Calculated properties

formula & space group & system & method & remark & result \\
\hline
NbTa3Zr2N2 & P4mm & +1.6% biaxial strain in the (001) plane, other dimensions held & GGA-PBEsol & - & density of states within about 0.2 eV of the Fermi level 0.625 states/eV per atom; energy relative to the unstrained cell 10.80 meV/atom; mean in-plane stress, positive in tension 7.029 GPa \\
Pb4CdSe5 & I4/mmm & - & revTPSS & - & hole mass (harmonic mean over directions) 0.237 m_e; median energy of the optical transitions 2.666 eV \\
Zn4Pd3CuBa2 & C222 & -1% uniaxial strain along [100] & GGA-PBEsol & - & density of states within about 0.2 eV of the Fermi level 0.470 states/eV per atom; energy relative to the unstrained cell 0.232 meV/atom; uniaxial stress, positive in tension -0.153 GPa \\
Ca4Ba2Si3GeO14 & Pm & - & HSE06 hybrid DFT & - & calculated smallest direct gap 5.512 eV \\
InY3Mg2 & P-3m1 & - & MS2 & - & density of states within about 0.2 eV of the Fermi level 0.796 states/eV per atom \\
Y3ScGeBiSe2 & Pm & on the lattice of Y3ScGeBiTe2 & MS-PBEl & - & density of states within about 0.2 eV of the Fermi level 0.320 states/eV per atom \\
2H-GaS & - & -0.75% uniaxial strain along [11-20] & r2SCAN+D3(BJ) & - & mean electron effective mass 0.45 m_e \\
Sn6Ge3Si5 & R3m & - & PET-OMAD-S (machine-learned potential) & - & elastic constant C44 24.88 GPa; Poisson's ratio (Hill average) 0.293; Vickers hardness (empirical estimate) 4.061 GPa; longitudinal speed of sound in a polycrystal 4.370 km/s; transverse speed of sound in a polycrystal 2.366 km/s; elastic Debye temperature 263.9 K \\
ZnCdTe2 & P-4m2 & +3% uniaxial strain along [110] & PET-OMat-S (machine-learned potential) & - & energy relative to the unstrained cell 2.837 meV/atom; uniaxial stress, positive in tension 0.945 GPa \\
Co6Rh & C2/m & +1% biaxial strain in the (001) plane & r2SCAN meta-GGA & - & volume 11.6 Å³/atom \\
GeSi2O6 & C222 & +0.8% biaxial strain in the (001) plane & r2SCAN meta-GGA & - & calculated smallest direct gap 5.421 eV \\
Sn4Cu2Pd & R-3m & - & PBEsol+DMFT & - & largest lasting moment of a d shell in the paramagnet 0.000 μB; largest instantaneous moment of a d shell 0.685 μB; mass enhancement of the quasiparticles 1.003 \\
TaAu3Te4 & P-42m & -1% biaxial strain in the (001) plane & GGA-PBEsol & - & density of states within about 0.2 eV of the Fermi level 0.121 states/eV per atom; energy relative to the unstrained cell 1.015 meV/atom; mean in-plane stress, positive in tension -0.605 GPa \\
W & Im-3m & - & DFT-LDA & - & density of states within about 0.2 eV of the Fermi level 0.490 states/eV per atom; mean Fermi velocity 8.164 10⁵ m/s \\
LaNiNb2O7F & P4/mmm & - & AM05 & - & net magnetic moment 0.17 μB/atom \\
Pd4Mn3Fe2 & C2/m & - & PET-OMat-S (machine-learned potential) & not the ground state & volume 14.2 Å³/atom \\